tetragonal Co6MoTi (space group P4/mmm, #123)
functional: PET-OMat-S (machine-learned potential)
bulk modulus: 204 GPa

monoclinic InNaCs2I4 (space group P2/m, #10)
functional: PBEsol
bulk modulus: 13 GPa